Computed values

With HSE06 on r2SCAN geometries, we obtain for a Ga atom (bonded to 5 O; 3.81 Å from the defect) at interstitial H (charge +1; as a hydroxyl; nearest metals Zn at 2.5 Å, Zn at 2.5 Å, In at 2.6 Å, In at 2.8 Å and In at 3.1 Å) in a-InGaZnO4 (remark: such values missed their lab check; a learned potential made the glass; includes a lasting rearrangement of the glass) a ⁷¹Ga quadrupole coupling constant (C_Q) of -13.3 MHz.

With HSE06 on r2SCAN geometries, we obtain for a Ga atom (bonded to 4 O at 1.85 to 1.88 Å) in amorphous In-Ga mixed oxide with a molar In-to-Ga ratio of 1:1 (defect-free, quenched sample 3) (remark: such values missed their lab check; a learned potential made the glass) a ⁷¹Ga quadrupole coupling constant (C_Q) of 11.6 MHz.